Simulation summary

## SbO<sub>2</sub>F (space group Cc)
r2SCAN meta-GGA results
remark: signs depend on the cell's orientation
piezoelectric coefficient d<sub>31</sub>: -4.4 pC/N
piezoelectric coefficient d<sub>32</sub>: 3.6 pC/N
piezoelectric coefficient d<sub>33</sub>: 0.4 pC/N
piezoelectric coefficient d<sub>35</sub>: 8.5 pC/N

## hexagonal CoO
r2SCAN+U and HSE06 results
remark: signs depend on the cell's orientation
piezoelectric coefficient d<sub>15</sub>: -8.9 pC/N
piezoelectric coefficient d<sub>31</sub>: -3.9 pC/N
piezoelectric coefficient d<sub>33</sub>: 7.7 pC/N

## MgSiAsP (space group Cc)
r2SCAN meta-GGA results
remark: signs depend on the cell's orientation
piezoelectric coefficient d<sub>11</sub>: 0.1 pC/N
piezoelectric coefficient d<sub>12</sub>: -0.5 pC/N
piezoelectric coefficient d<sub>13</sub>: 0.3 pC/N
piezoelectric coefficient d<sub>15</sub>: -2.3 pC/N
piezoelectric coefficient d<sub>24</sub>: 2.4 pC/N
piezoelectric coefficient d<sub>26</sub>: 0.8 pC/N

## Bi<sub>3</sub>W<sub>2</sub>SbO<sub>12</sub> (space group P1)
r2SCAN meta-GGA results
remark: signs depend on the cell's orientation
piezoelectric coefficient d<sub>11</sub>: -3.5 pC/N
piezoelectric coefficient d<sub>12</sub>: -7.3 pC/N
piezoelectric coefficient d<sub>13</sub>: 10.8 pC/N
piezoelectric coefficient d<sub>14</sub>: -11.2 pC/N
piezoelectric coefficient d<sub>15</sub>: -6.1 pC/N
piezoelectric coefficient d<sub>16</sub>: -84.7 pC/N

## CuAu-ordered GaAlAs<sub>2</sub> (space group P-4m2)
r2SCAN meta-GGA results
remark: signs depend on the cell's orientation
piezoelectric coefficient d<sub>15</sub>: 2.6 pC/N
piezoelectric coefficient d<sub>31</sub>: 1.2 pC/N

## Cd<sub>2</sub>Si<sub>2</sub>As<sub>3</sub>P (space group C2)
r2SCAN meta-GGA results
remark: signs depend on the cell's orientation
piezoelectric coefficient d<sub>34</sub>: -1.0 pC/N
piezoelectric coefficient d<sub>36</sub>: -2.4 pC/N

## Lu<sub>3</sub>TaO<sub>7</sub> (space group C222<sub>1</sub>)
r2SCAN meta-GGA results
remark: signs depend on the cell's orientation
piezoelectric coefficient d<sub>14</sub>: -0.9 pC/N
piezoelectric coefficient d<sub>25</sub>: 0.1 pC/N
piezoelectric coefficient d<sub>36</sub>: -4.8 pC/N

## ferroelectric orthorhombic ZrO<sub>2</sub>
r2SCAN meta-GGA results
remark: signs depend on the cell's orientation
piezoelectric coefficient d<sub>15</sub>: 3.6 pC/N
piezoelectric coefficient d<sub>24</sub>: -8.6 pC/N
piezoelectric coefficient d<sub>31</sub>: 3.8 pC/N
piezoelectric coefficient d<sub>32</sub>: 3.0 pC/N
piezoelectric coefficient d<sub>33</sub>: 1.9 pC/N

## LaYO3 (space group C2)
r2SCAN meta-GGA results
remark: signs depend on the cell's orientation
piezoelectric coefficient d<sub>34</sub>: -0.4 pC/N
piezoelectric coefficient d<sub>36</sub>: -0.3 pC/N

## ZrRhBi (space group F-43m)
r2SCAN meta-GGA results
remark: signs depend on the cell's orientation
piezoelectric coefficient d<sub>14</sub>: -10.5 pC/N

## LiSrPO<sub>4</sub> (space group P6<sub>1</sub>)
r2SCAN meta-GGA results
remark: signs depend on the cell's orientation
piezoelectric coefficient d<sub>14</sub>: -1.8 pC/N
piezoelectric coefficient d<sub>15</sub>: -1.7 pC/N
piezoelectric coefficient d<sub>31</sub>: -0.3 pC/N
piezoelectric coefficient d<sub>33</sub>: 2.1 pC/N

## CaLaPTe (space group R3m)
r2SCAN+rVV10 and r2SCAN results
remark: signs depend on the cell's orientation
piezoelectric coefficient d<sub>15</sub>: -3.5 pC/N
piezoelectric coefficient d<sub>22</sub>: 1.0 pC/N
piezoelectric coefficient d<sub>31</sub>: -1.3 pC/N
piezoelectric coefficient d<sub>33</sub>: 2.5 pC/N

## PdSi<sub>3</sub>P<sub>2</sub> (space group P1)
r2SCAN meta-GGA results
remark: signs depend on the cell's orientation
piezoelectric coefficient d<sub>31</sub>: -0.7 pC/N
piezoelectric coefficient d<sub>32</sub>: -0.8 pC/N
piezoelectric coefficient d<sub>33</sub>: 1.8 pC/N
piezoelectric coefficient d<sub>34</sub>: -4.3 pC/N
piezoelectric coefficient d<sub>35</sub>: -0.2 pC/N
piezoelectric coefficient d<sub>36</sub>: -0.6 pC/N

## BaSrMgSbAs (space group Cmc21)
r2SCAN+rVV10 and r2SCAN results
remark: signs depend on the cell's orientation
piezoelectric coefficient d<sub>15</sub>: 1.4 pC/N
piezoelectric coefficient d<sub>24</sub>: -28.1 pC/N
piezoelectric coefficient d<sub>31</sub>: 3.2 pC/N
piezoelectric coefficient d<sub>32</sub>: -6.5 pC/N
piezoelectric coefficient d<sub>33</sub>: 2.5 pC/N

## YAgSe<sub>2</sub> (space group P-42<sub>1</sub>m)
r2SCAN meta-GGA results
remark: signs depend on the cell's orientation
piezoelectric coefficient d<sub>14</sub>: 0.8 pC/N
piezoelectric coefficient d<sub>36</sub>: -10.6 pC/N

## Li<sub>7</sub>TaO<sub>6</sub> (space group R3)
r2SCAN meta-GGA results
remark: signs depend on the cell's orientation
piezoelectric coefficient d<sub>11</sub>: 3.6 pC/N
piezoelectric coefficient d<sub>14</sub>: 0.9 pC/N
piezoelectric coefficient d<sub>15</sub>: -5.3 pC/N
piezoelectric coefficient d<sub>22</sub>: -4.3 pC/N
piezoelectric coefficient d<sub>31</sub>: -0.5 pC/N
piezoelectric coefficient d<sub>33</sub>: 0.0 pC/N

## Li<sub>3</sub>NbO<sub>4</sub> (space group I-43m)
r2SCAN meta-GGA results
remark: signs depend on the cell's orientation
piezoelectric coefficient d<sub>14</sub>: -0.5 pC/N

## GeSe<sub>2</sub> (space group Fdd2)
r2SCAN+rVV10 and r2SCAN results
remark: signs depend on the cell's orientation
piezoelectric coefficient d<sub>15</sub>: 4.5 pC/N
piezoelectric coefficient d<sub>24</sub>: 6.3 pC/N
piezoelectric coefficient d<sub>31</sub>: 4.1 pC/N
piezoelectric coefficient d<sub>32</sub>: -1.9 pC/N
piezoelectric coefficient d<sub>33</sub>: 0.4 pC/N

## Ga<sub>3</sub>AsS<sub>3</sub> (space group Cm)
r2SCAN meta-GGA results
remark: signs depend on the cell's orientation
piezoelectric coefficient d<sub>31</sub>: 0.3 pC/N
piezoelectric coefficient d<sub>32</sub>: 1.6 pC/N
piezoelectric coefficient d<sub>33</sub>: -1.2 pC/N
piezoelectric coefficient d<sub>35</sub>: -1.8 pC/N

## Zn<sub>4</sub>B<sub>6</sub>O<sub>12</sub>S (space group I-43m)
r2SCAN meta-GGA results
remark: signs depend on the cell's orientation
piezoelectric coefficient d<sub>14</sub>: -0.7 pC/N

## SrZnOS (space group Cmc2<sub>1</sub>)
r2SCAN meta-GGA results
remark: signs depend on the cell's orientation
piezoelectric coefficient d<sub>15</sub>: -13.9 pC/N
piezoelectric coefficient d<sub>24</sub>: -14.2 pC/N
piezoelectric coefficient d<sub>31</sub>: -0.1 pC/N
piezoelectric coefficient d<sub>32</sub>: -4.2 pC/N
piezoelectric coefficient d<sub>33</sub>: 1.3 pC/N

## ZrGeTe<sub>3</sub>Se (space group Cmc2<sub>1</sub>)
r2SCAN+rVV10 and r2SCAN results
remark: signs depend on the cell's orientation
piezoelectric coefficient d<sub>15</sub>: 7.6 pC/N
piezoelectric coefficient d<sub>24</sub>: 10.5 pC/N
piezoelectric coefficient d<sub>31</sub>: -2.4 pC/N
piezoelectric coefficient d<sub>32</sub>: 14.4 pC/N
piezoelectric coefficient d<sub>33</sub>: -1.9 pC/N

## GeSbF<sub>5</sub> (space group P1)
r2SCAN+rVV10 and r2SCAN results
remark: signs depend on the cell's orientation
piezoelectric coefficient d<sub>21</sub>: -24.7 pC/N
piezoelectric coefficient d<sub>22</sub>: -6.8 pC/N
piezoelectric coefficient d<sub>23</sub>: 12.6 pC/N
piezoelectric coefficient d<sub>24</sub>: -69.6 pC/N
piezoelectric coefficient d<sub>25</sub>: -8.5 pC/N
piezoelectric coefficient d<sub>26</sub>: 29.9 pC/N

## La<sub>3</sub>AuSnS<sub>7</sub> (space group P6<sub>3</sub>)
r2SCAN meta-GGA results
remark: signs depend on the cell's orientation
piezoelectric coefficient d<sub>14</sub>: 2.2 pC/N
piezoelectric coefficient d<sub>15</sub>: 4.6 pC/N
piezoelectric coefficient d<sub>31</sub>: 9.8 pC/N
piezoelectric coefficient d<sub>33</sub>: -22.7 pC/N

## SrTeS3 (space group Pna21, No. 33)
r2SCAN+rVV10 and r2SCAN results
remark: signs depend on the cell's orientation
piezoelectric coefficient d<sub>15</sub>: -13.7 pC/N
piezoelectric coefficient d<sub>24</sub>: -37.0 pC/N
piezoelectric coefficient d<sub>31</sub>: 6.5 pC/N
piezoelectric coefficient d<sub>32</sub>: -0.8 pC/N
piezoelectric coefficient d<sub>33</sub>: -11.5 pC/N

## ZrV<sub>2</sub>Se<sub>4</sub> (space group Cm)
r2SCAN and PBEsol+U results
remark: signs depend on the cell's orientation
piezoelectric coefficient d<sub>31</sub>: 1.7 pC/N
piezoelectric coefficient d<sub>32</sub>: 2.9 pC/N
piezoelectric coefficient d<sub>33</sub>: -4.4 pC/N
piezoelectric coefficient d<sub>35</sub>: -5.7 pC/N

## NpO2(IO3) (space group Pna21)
r2SCAN and HSE06 results
remark: signs depend on the cell's orientation
piezoelectric coefficient d<sub>15</sub>: -29.9 pC/N
piezoelectric coefficient d<sub>24</sub>: -6.4 pC/N
piezoelectric coefficient d<sub>31</sub>: -3.5 pC/N
piezoelectric coefficient d<sub>32</sub>: 14.4 pC/N
piezoelectric coefficient d<sub>33</sub>: -22.3 pC/N

## SrBi2Ta2O9 (space group Cmc21)
r2SCAN+rVV10 and r2SCAN results
remark: signs depend on the cell's orientation
piezoelectric coefficient d<sub>15</sub>: 46.9 pC/N
piezoelectric coefficient d<sub>24</sub>: 1.9 pC/N
piezoelectric coefficient d<sub>31</sub>: 0.9 pC/N
piezoelectric coefficient d<sub>32</sub>: -0.3 pC/N
piezoelectric coefficient d<sub>33</sub>: 4.0 pC/N

## CdSnAsP (space group I2<sub>1</sub>2<sub>1</sub>2<sub>1</sub>)
r2SCAN+rVV10 and r2SCAN results
remark: signs depend on the cell's orientation
piezoelectric coefficient d<sub>14</sub>: -2.0 pC/N
piezoelectric coefficient d<sub>25</sub>: -2.1 pC/N
piezoelectric coefficient d<sub>36</sub>: 0.0 pC/N

## Zn<sub>2</sub>MoO<sub>4</sub>(SeO<sub>3</sub>) (space group P2<sub>1</sub>)
r2SCAN meta-GGA results
remark: signs depend on the cell's orientation
piezoelectric coefficient d<sub>34</sub>: -2.5 pC/N
piezoelectric coefficient d<sub>36</sub>: 5.2 pC/N

## CaGaO(BO<sub>3</sub>) (space group Ccc2)
r2SCAN meta-GGA results
remark: signs depend on the cell's orientation
piezoelectric coefficient d<sub>15</sub>: 1.9 pC/N
piezoelectric coefficient d<sub>24</sub>: 7.9 pC/N
piezoelectric coefficient d<sub>31</sub>: 0.5 pC/N
piezoelectric coefficient d<sub>32</sub>: 4.1 pC/N
piezoelectric coefficient d<sub>33</sub>: -1.4 pC/N

## Ba<sub>3</sub>V<sub>2</sub>S<sub>7</sub> (space group P6<sub>3</sub>)
r2SCAN+rVV10 and PBEsol+U results
remark: signs depend on the cell's orientation
piezoelectric coefficient d<sub>14</sub>: 0.1 pC/N
piezoelectric coefficient d<sub>15</sub>: -4.2 pC/N
piezoelectric coefficient d<sub>31</sub>: -4.8 pC/N
piezoelectric coefficient d<sub>33</sub>: 6.8 pC/N